{"formula": "MnCoP", "sg": "Pnma", "case": "(010) surface, 5.1 Å film", "xc": "LDA", "maximum site-projected spin moment [μB]": 3.207}
{"formula": "AgCrS2", "sg": "#160", "case": "(11-20) face, 7.1 Å film", "xc": "r2SCAN", "maximum site-projected spin moment [μB]": 3.076}
{"formula": "sodalite-type Ca4Al6O13", "case": "N_O (4-fold site), 1 in 26", "xc": "vdW-DF", "maximum site-projected spin moment [μB]": 0.914}
{"formula": "rock-salt GdN", "case": "(110) face, 5.2 Å film", "xc": "PBEsol", "maximum site-projected spin moment [μB]": 6.856}
{"formula": "Ce2BiO2", "sg": "I4/mmm", "case": "(101) surface, 7.6 Å film", "xc": "PBEsol", "maximum site-projected spin moment [μB]": 0.618}
{"formula": "thortveitite-type Mn2P2O7", "xc": "PBEsol+U", "remark": "not the ground state", "maximum site-projected spin moment [μB]": 4.663}
{"formula": "NiBrI", "sg": "#160", "xc": "vdW-DF", "maximum site-projected spin moment [μB]": 1.304}
{"formula": "ScInAl2O6", "sg": "R3", "case": "Ti substituting for Al (site 1 of 2), 1 in 8", "xc": "PBEsol", "maximum site-projected spin moment [μB]": 0.503}